Simulation summary

Within DFT (PBEsol), the band of the symmetric C-H stretch of CH3 bonded to Si (3 modes per cell) at the reacting site after the step N-H* + SiMe3(NMe2) → N-SiMe3* + HNMe2 on AlN(10-10), with one NH2 on each top Al and one H on each top N (0.9 nm² cell) (remark: the product may have lower forms) is found to have a mean length of the bonds involved in the stretch of 1.104 Å.
The band of the O-H stretch of OH bonded to Si (2 modes per cell) at the reacting site before the step O-H* + Hf(NEtMe)4 → O-Hf(NEtMe)3* + HNEtMe on a-SiO2 surface at a coverage of 4.1 OH/nm² (cell area 1.5 nm²) was studied in r2SCAN+rVV10 (remark: one small patch, and a learned potential made the glass), where its mean length of the bonds involved in the stretch equals 0.959 Å and its bond-parallel Cartesian force constant k∥ between the two bonded atoms equals 50.8 eV/Å².